Calculated properties

Q: What does r²SCAN give for CaAuIn2 (space group Cmcm, #63)?
A: The magnitude of the In quadrupole coupling constant is 101 MHz and the highest In NQR frequency is 16.4 MHz.

Q: What does r²SCAN give for Mo2Cr3C2 (space group C2/m, #12)?
A: The real permittivity ε′ at 633 nm is 3.1 and the optical dielectric constant (imaginary part, 633 nm) is 33.

Task: estimate the r²SCAN result for Ti7Rh4Ir2B8 (space group Pm, #6).
Answer: DOS(E_F) (with SOC) 0.38 per eV per atom and E_coh (SOC) 6.45 eV atom⁻¹

Q: What does r²SCAN give for Y2Pd2Ge (space group C2/c)?
A: The average volume per atom is 20.3 Å^3/atom.